{"formula": "Pb6CdSTe6", "sg": "R3m", "xc": "HSE06 hybrid DFT", "calculated smallest direct gap [eV]": 1.039}
{"formula": "AlB4N5", "sg": "I-4", "case": "at 4 GPa", "xc": "r2SCAN meta-GGA", "calculated smallest direct gap [eV]": 5.235}
{"formula": "perovskite LaYO3", "xc": "HSE06 hybrid DFT", "calculated smallest direct gap [eV]": 6.353}
{"formula": "InGaSSe", "sg": "P3m1", "xc": "CAM-B3LYP", "calculated smallest direct gap [eV]": 3.852}